Calculated properties

Crystal & Symmetry & Theory & E_f [eV atom⁻¹] \\
\hline
tetragonal Zr6WPd & #139 & mBEEF & -0.13 \\